DFT results

Mo substituting for Ti (Mo$_{\mathrm{Ti}}$) (site 3 of 3) in trigonal Ti$_{3}$W$_{3}$Al$_{2}$C$_{4}$ (P3m1, no. 156) (16.7% Mo substitution) was studied in optB88-vdW, where its DOS near E$_{F}$ (about ±0.4 eV) equals 0.494 states/eV per atom. A neutral Ni monovacancy (v$_{\mathrm{Ni}}$) in rhombohedral TiV$_{2}$NiSi$_{2}$ (R$\bar{3}$m, no. 166) (calculated in a cell of 24 atoms) was studied in optB88-vdW, where its DOS near E$_{F}$ (about ±0.4 eV) equals 1.079 states/eV per atom. Within OFR2, Rh substituting for Ir (Rh$_{\mathrm{Ir}}$) (next to 6 Al, 4 Ir, 2 Ru and 2 Ti) in orthorhombic Ti$_{2}$Ru$_{3}$Ir$_{3}$Al$_{4}$ (Imm2, no. 44) (on 1 of 6 sublattice sites) is found to have a DOS near E$_{F}$ (about ±0.4 eV) of 0.276 states/eV per atom. Within WC, a substitutional Ta impurity (Ta$_{\mathrm{W}}$) in W (on 1 of 32 sublattice sites) is found to have a DOS near E$_{F}$ (about ±0.4 eV) of 0.511 states/eV per atom. A neutral Si-on-Fe antisite in Fe2Si3 (P-3m1) (30-atom cell) was studied in LDA, where its DOS near E$_{F}$ (about ±0.4 eV) equals 0.437 states/eV per atom. cubic Rb2LiHgF6 (Fm-3m, No. 225) was studied in PBEsol, where its DOS near E$_{F}$ (about ±0.4 eV) equals 0.457 states/eV per atom, its G$_{Hill}$ equals 14.84 GPa, its Hill-averaged Young's modulus equals 39.95 GPa, its stiffness matrix element C11 equals 54.63 GPa, its stiffness matrix element C12 equals 37.48 GPa and its stiffness matrix element C44 equals 21.43 GPa. tetragonal SrTiPt$_{2}$Al (I$\bar{4}$m2, no. 119) was studied in PBEsol, where its DOS near E$_{F}$ (about ±0.4 eV) equals 0.901 states/eV per atom. Within r2SCAN-L, tetragonal Mo5Si3 (I4/mcm) is found to have a DOS near E$_{F}$ (about ±0.4 eV) of 0.660 states/eV per atom. Within r2SCAN+SOC, a neutral Cu monovacancy (V$_{\mathrm{Cu}}$) in tetragonal Ta$_{3}$Cu$_{2}$ (I4/mmm, no. 139) (calculated in a cell of 25 atoms) is found to have a DOS near E$_{F}$ (about ±0.4 eV) of 0.576 states/eV per atom. hexagonal Ti$_{6}$CuGa$_{2}$ (P$\bar{6}$2m, no. 189) was studied in r2SCAN+SOC, where its DOS near E$_{F}$ (about ±0.4 eV) equals 1.049 states/eV per atom. A neutral W monovacancy (V$_{\mathrm{W}}$) (site 6 of 6) in orthorhombic ordered Hf$_{0.5}$Ti$_{0.5}$W$_{7}$ (Cmmm, no. 65) (calculated in a cell of 32 atoms) was studied in HSE06, where its DOS near E$_{F}$ (about ±0.4 eV) equals 0.447 states/eV per atom. Mo substituting for Nb in NbPd3Zn2 (P4/mmm) (1 in 4) was studied in HISS, where its DOS near E$_{F}$ (about ±0.4 eV) equals 0.308 states/eV per atom. Within r2SCAN, a neutral Ge monovacancy (V$_{\mathrm{Ge}}$) (site 3 of 4) in trigonal Sn$_{3}$Ge$_{4}$C (P3m1, no. 156) (calculated in a cell of 32 atoms) is found to have a DOS near E$_{F}$ (about ±0.4 eV) of 0.234 states/eV per atom. H substituting for N (H$_{\mathrm{N}}$) (site 1 of 2) in monoclinic Nb$_{3}$CN$_{2}$ (P2$_{1}$, no. 4) (on 1 of 8 sublattice sites) was studied in PBEsol, where its DOS near E$_{F}$ (about ±0.4 eV) equals 0.373 states/eV per atom. Within AM05, Li2CuRhO4 (P2/m) is found to have a DOS near E$_{F}$ (about ±0.4 eV) of 0.490 states/eV per atom, a spin polarization near the Fermi level of -4.03 % and a largest single-site spin moment (m$_{max}$) of 0.399 μ_B. A neutral Pt monovacancy (V$_{\mathrm{Pt}}$) in cubic Zr$_{6}$PtPd (Pm$\bar{3}$, no. 200) (calculated in a cell of 32 atoms) was studied in r2SCAN, where its DOS near E$_{F}$ (about ±0.4 eV) equals 1.102 states/eV per atom. Within TM, monoclinic BaSrCuO$_{3}$ (C2/c, no. 15) is found to have a DOS near E$_{F}$ (about ±0.4 eV) of 0.136 states/eV per atom. monoclinic Ba$_{4}$Ca$_{8}$AlPb$_{3}$ (Cm, no. 8) was studied in r2SCAN+rVV10, where its DOS near E$_{F}$ (about ±0.4 eV) equals 0.644 states/eV per atom. V5Se4 (I4/m) was studied in r2SCAN, where its DOS near E$_{F}$ (about ±0.4 eV) equals 0.714 states/eV per atom. Within SG4, monoclinic Sc$_{4}$ZnS$_{2}$ (P2$_{1}$/m, no. 11) is found to have a DOS near E$_{F}$ (about ±0.4 eV) of 0.675 states/eV per atom. Within r2SCAN, trigonal BaRuV2O8 (P-3m1, No. 164) is found to have a DOS near E$_{F}$ (about ±0.4 eV) of 0.208 states/eV per atom, a spin polarization near the Fermi level of -98.12 % and a largest single-site spin moment (m$_{max}$) of 1.214 μ_B. Within r2SCAN, Ag substituting for Rh (Ag$_{\mathrm{Rh}}$) in cubic RhPdCuIn (F$\bar{4}$3m, no. 216) (on 1 of 8 sublattice sites) is found to have a DOS near E$_{F}$ (about ±0.4 eV) of 0.296 states/eV per atom. Vanadium substituting for Ta (site 2 of 2) in trigonal Ta$_{2}$WMoSe$_{8}$ (P3m1, no. 156) (on 1 of 6 sublattice sites) was studied in HSE06+D3(BJ) (remark: doubtful: the cells may be in different spin or electronic states, so their differences needn't come from the stated change), where its DOS near E$_{F}$ (about ±0.4 eV) equals 0.098 states/eV per atom, its spin polarization near the Fermi level equals -38.71 % and its net magnetic moment of the simulation cell (spin only) equals 5.675 μ_B. Within HSEsol, monoclinic Ta$_{2}$WMo$_{2}$Si$_{3}$ (C2/c, no. 15) is found to have a DOS near E$_{F}$ (about ±0.4 eV) of 0.366 states/eV per atom.